{"compound": "Si(100)-(2×1), with one H on each dimer atom", "system": "surface Si atom (bonded to H and 2 Si, and to S of the adsorbate; 0.1 Å above the adsorbate-free surface's top heavy atom) beside reacted SO2 (inserted into a surface Si-Si bond), coverage 0.85 per nm²", "method": "r2SCAN ΔSCF on r2SCAN+rVV10 geometries", "remark": "its lab check passed, but had no case like this; other products may be lower", "Si 2p3/2 core-level binding energy (CLBE, from the surface's pre-adsorption vacuum level, aligned to one measured peak) [eV]": 104.27, "Si 2p3/2 binding energy shift relative to the substrate peak [eV]": 0.42, "initial-state component of the Si 2p3/2 binding energy shift with respect to the substrate line [eV]": 0.13, "ΔBE_final(Si 2p3/2) vs. substrate peak [eV]": 0.29}